DFT results

Task: estimate the PBE+D4 result for a (11$\bar{2}$0)-oriented surface of strontium aluminum silicide (SrAl$_{2}$Si$_{2}$) (P$\bar{3}$m1) (4.2 Å film).
Answer: calculated min. direct gap 0.913 eV

Task: estimate the HSE03 result for ordered Mg$_{0.5}$Cd$_{0.5}$S$_{0.5}$Te$_{0.5}$ (P3m1) (under +1% of biaxial strain in the (0001) plane (on the ordered crystal's own axes)).
Answer: calculated width of the largest electronic gap close to E$_{F}$ 1.351 eV and calculated highest occupied to lowest unoccupied eigenvalue gap 1.351 eV

Task: estimate the LDA result for Hf2Zr2C3N (R-3m) (remark: doubtful: it includes the strain energy of another functional's geometry).
Answer: formation enthalpy -1.41 eV/atom

Task: estimate the PBEsol result for Cd substituting for Al (site 2 of 2) in Ga2AlAs3 (P3m1) (1 in 6).
Answer: calculated width of the largest electronic gap close to E$_{F}$ 0.385 eV and calculated highest occupied to lowest unoccupied eigenvalue gap 0.000 eV

Q: What does PBEsol give for a neutral O vacancy (2-fold site) in β-Mn2V2O7 (C2/m) (33-atom cell, from the pure elements) (remark: doubtful: it includes the strain energy of another functional's geometry)?
A: The formation energy is 4.05 eV.

Task: estimate the PBE result for a (010) film of Ti2GaSi (about 10 Å thick (on the ordered crystal's own axes), with Cd for the outermost Ga).
Answer: mean NN distance 2.608 Å, thickness d from the bottommost to the topmost atom 10.95 Å and nearest-neighbour distance from a substitution site to the rest of the slab 2.885 Å

Q: What does MACE-MPA-0 (machine-learned potential) give for ordered Hf$_{0.5}$Ti$_{0.5}$O$_{2}$ (P2/c)?
A: The cell volume per atom is 13.0 Å3/atom.

Task: estimate the PBE result for a (001)-oriented surface of yttrium oxide (YO) (Fm$\bar{3}$m) (7.2 Å film).
Answer: DOS within ~0.2 eV of E$_{F}$ 0.436 states/eV per atom

Task: estimate the MACE-MPA-0 (machine-learned potential) result for TiMo3C2N2 (P3m1).
Answer: cell volume per atom 10.2 Å3/atom

Task: estimate the PBEsol result for titanium vanadium oxide (TiVO$_{4}$) (Pmc2$_{1}$).
Answer: DOS within ~0.4 eV of E$_{F}$ 0.252 states/eV per atom, spin polarization around the Fermi energy 64.91 % and largest atomic spin magnetic moment 0.965 Bohr magnetons

Q: What does PBEsol give for Zn$_{3}$InSe$_{3}$S (P4/mmm)?
A: The formation enthalpy is -0.44 eV/atom.

Task: estimate the rev-vdW-DF2 result for a two-dimensional crystal of BN (P$\bar{6}$m2) (3 layers).
Answer: valence band maximum below the vacuum level 5.95 eV

Q: What does LDA give for intermetallic Zr$_{2}$IrAuSn$_{2}$(11$\bar{2}$0) surface (R3m) (6.8 Å film)?
A: The work function φ is 4.26 eV.

Task: estimate the PBE+D3(BJ) result for niobium tungsten sulfide (NbWS$_{4}$) (Pm).
Answer: cell volume per atom 17.8 Å3/atom

Q: What does PBEsol give for the (11-20) surface of YAlN2 (R3m) (5.1 Å film)?
A: The electron affinity is 2.66 eV.

Q: What does PBEsol give for L10 CoNi?
A: The magnetic moment per atom is 1.16 μ_B/atom.
In experiments on Co0.5Ni0.5 (alloy, Fm-3m), the saturation moment per atom is 1.14 μB.